| Crystal | Space group | System | Theory | Substitution energy E<sub>sub</sub> [eV] |
|---|---|---|---|---|
| Y<sub>3</sub>CuSiS<sub>7</sub> | P6<sub>3</sub>, #173 | substitutional selenium on the sulfur site (site 1 of 3), 1-in-28 replacement | PBEsol | 0.54 |
| CuAl2-type iron digermanide | - | substitutional sodium on the germanium site, 1-in-16 replacement | PET-OMat-S (machine-learned potential) | 0.90 |